DFT results

Calculations on an H atom (neighbours Ga at 1.58 Å (which has 3 O); nearest O at 2.61 and 2.85 Å) at an O vacancy holding one H (charge +1; as H on metal; the missing O was bonded to 2 Ga and 1 Zn; nearest metals Ga at 1.8 Å, Ga at 2.1 Å, Zn at 2.7 Å, In at 3.6 Å and In at 3.9 Å) in a-InGaZnO₄ at a low density of 5.24 g/cm³ with HSE06 on r2SCAN geometries (remark: such values missed their lab check, which had only other elements; a learned potential made the glass) yield a quadrupole coupling C_Q of ²H of 0.084 MHz and a field-gradient asymmetry η of 0.06.